Calculated properties

compound & system & method & remark & segregation energy from its most stable site in bulk W (negative if bound) (most stable site) [eV] \\
\hline
O at the Σ5 (310)[001] symmetric tilt boundary in body-centred cubic W & with 1.26 solute atoms per square nanometre & DFT-r2SCAN & this method missed its lab check & -2.74 \\